DFT results

Calculations on the (001) facet of orthorhombic TaNb2C3 (space group Immm, #71) (4.8 Å film) with DFT-PBE yield a vacuum work function of 4.0 eV.
With rVV10, we obtain for a sheet of SnCuO2 (space group P4mm) (1 layer) an average distance from each atom to its closest neighbor of 2.037 Å, a thickness between the outermost atoms of 1.580 Å and an a of 3.847 Å.
With PET-OMat-S (machine-learned potential), we obtain for a neutral nitrogen-site vacancy (next to 2 In and 4 Sc) in orthorhombic YSc6InN8 (space group Cmmm, #65) (32-atom cell, from the pure elements) an energy of formation of 2.4 eV.
Calculations on a neutral native mercury interstitial in triclinic CdHg3Zn2Te6 (space group P1, #1) (24-atom cell) with DFT-PBEsol yield a largest atomic shift in the host crystal of 0.301 Å.
With DFT-PBE, we obtain for the (110) facet of tetragonal Y2Sc2InN5 (space group I4/mmm, #139) (4.7 Å film) an average distance from each atom to its closest neighbor of 2.213 Å, a geometric slab thickness excluding atomic radii of 2.440 Å and a shortest interatomic contact of 2.089 Å.
Calculations on chlorine replacing sulfur (site 1 of 3) in a sheet of ordered PtSe0.25S1.75 (1 in 21) with DFT-PBE yield an a of 7.192 Å, a thickness between the outermost atoms of 2.951 Å, an avg. dopant–NN distance (3 neighbors) of 2.601 Å and a relative variation of the area per atom of 0.187 %.
Calculations on a free-standing 2D crystal of rhombohedral Bi2Te3 (space group R-3m, #166) (1 layer) with optB88-vdW yield an E_vac − E_VBM of 5.6 eV. In experiments on Bi2Te3 (R-3m), the ionisation energy is 5.3 eV (photoemission threshold).
With DFT-r2SCAN, we obtain for the (110) facet of cubic AlSb (8.8 Å film) an electron affinity of 4.0 eV. Experimentally, it has an electron affinity of 3.65 eV (single crystal, (110) face, photoelectric threshold minus gap).
Calculations on trigonal ordered Hg0.5Zn0.5S (space group P3m1, #156) with DFT-PBEsol yield a calculated width of the largest electronic gap close to EF of 0.385 eV and a calculated energy gap between occupied and unoccupied states of 0.385 eV.
Calculations on the (100) facet of tetragonal Li2CaSiO4 (space group I-42m, #121) (7.6 Å film) with rigid-ion Morse (force field) yield an E_surf of 1.3 J/m².
Calculations on indium replacing tin in monoclinic SnSi2O6 (space group C2, #5) (1 in 4) with DFT-PBEsol yield a net magnetic moment of the simulation cell (spin only) of 1 μB and a largest atomic spin magnetic moment of 0.113 μB.
Calculations on Sr2Ca2Bi2O (space group Imm2) with DFT-PBEsol yield an average volume per atom of 29 Å^3/atom.
Calculations on a free-standing 2D crystal of orthorhombic ordered W0.5Mo0.5Se2 (space group Pmma, #51) (1 layer) with DFT-PBE yield an E_vac − E_VBM of 5.1 eV.
With DFT-PBE, we obtain for monoclinic Cd5HgS3Te2Se (space group Pm, #6) an average bond length from Te to its 4 closest atoms of 2.829 Å and an average bond length from Se to its 4 closest atoms of 2.703 Å.
Calculations on the (001) facet of orthorhombic Ta2NbC3 (space group Immm, #71) (9.5 Å film) with DFT (LDA) yield a density of electronic states g(E) within roughly 0.2 eV on either side of the Fermi level of 0.419 states/eV per atom.
Calculations on a sheet of SnMgO2 (space group Aem2) (2 layers) with HSE06@PBE yield a calculated energy band gap of 2.0 eV.
Calculations on a neutral hafnium-site vacancy in tetragonal ordered Hf0.5Zr0.5O2 (space group P-4m2, #115) (24-atom cell, from the pure elements) with DFT-PBE yield an energy of formation of 16.2 eV.
Calculations on cubic ordered Si0.875Ge0.125 (space group P-43m, #215) with PET-OMat-S (machine-learned potential) yield an average volume per atom of 21 Å^3/atom.
With PBE0@PBE, we obtain for the (001) facet of orthorhombic SrF2 (3.7 Å film) a calculated minimum direct energy gap of 9.812 eV.
With DFT-PBEsol, we obtain for the (11-20) surface of CdHgTe2 (space group P3m1) (6.9 Å film) an electron affinity of 3.9 eV.
Calculations on the (100) facet of monoclinic CoNi6 (space group C2/m, #12) (14.9 Å film) with PET-OMat-S (machine-learned potential) yield an E_surf of 2.3 J/m².
With DFT-PBE, we obtain for neutral hydrogen at an interstitial site in cubic ordered AlAs0.75P0.25 (space group P-43m, #215) (32-atom cell, from the pure elements) (remark: doubtful: it includes the strain energy of another functional's geometry) an energy of formation of 2.1 eV.
Calculations on a neutral S-on-Se antisite (next to 1 Hf and 2 Zr) in a sheet of Hf2ZrS3Se3 (27-atom cell, from the pure elements) with DFT-PBE (remark: doubtful: it includes the strain energy of another functional's geometry) yield an energy of formation of -0.4 eV.
Calculations on monoclinic CdSnSi2O7 (space group C2, #5) with DFT-PBE yield a hole effective mass (harmonic mean over directions) of 1.931 m₀.
With DFT-PBE, we obtain for the (110) surface of CoRhAl2 (space group P4/mmm) (6.2 Å film) a density of electronic states g(E) within roughly 0.2 eV on either side of the Fermi level of 0.560 states/eV per atom, a spin polarisation in the vicinity of the Fermi level of -18.64 % and a largest atomic spin magnetic moment of 0.456 μB.
With PET-OMat-S (machine-learned potential), we obtain for rhombohedral InAlS3 (space group R3c, #161) an elastic tensor component C44 of 28.99 GPa, a highest Γ-point phonon frequency of the simulation cell of 347.9 cm^-1, a ν_VRH of 0.310, a longitudinal sound velocity vl (polycrystalline) of 5.631 km s⁻¹, a polycrystalline transverse sound velocity of 2.956 km s⁻¹ and a Debye temperature derived from elastic moduli of 363.1 K.
Calculations on a free-standing 2D crystal of monoclinic SnPtS2Se2 (space group Pm, #6) (1 layer) with DFT-HSE06 (remark: doubtful) yield an E_vac − E_VBM of 6.4 eV.
With MS2, we obtain for a (111) slab of CaF2 (about 9 Å thick, with Br for the outermost F) a calculated minimum direct energy gap of 4.647 eV.
Calculations on a neutral nickel-site vacancy (8-fold site) in hexagonal YNi5 (space group P6/mmm, #191) (36-atom cell) with DFT-r2SCAN yield a density of electronic states g(E) within roughly 0.4 eV on either side of the Fermi level of 0.916 states/eV per atom, a spin polarisation in the vicinity of the Fermi level of -53.62 %, a net magnetic moment of the simulation cell (spin only) of 11.22 μB and a largest atomic spin magnetic moment of 0.563 μB.
Calculations on monoclinic Mg5Zn2O7 (space group C2/m, #12) with DFT-PBE yield an a of 10.01 Å, a b lattice parameter of 3.025 Å, a lattice parameter c of 9.064 Å and a cell angle beta (conventional cell) of 95.68 deg.
Calculations on monoclinic In5Al3P3Sb5 (space group Pm, #6) with SevenNet-l3i5 (machine-learned potential) yield an E_f of -0.2 eV/atom.
Calculations on the (001) surface of ZnWO4 (space group P2/c) (5.0 Å film) with DFT-PBEsol yield an electron affinity of 3.9 eV.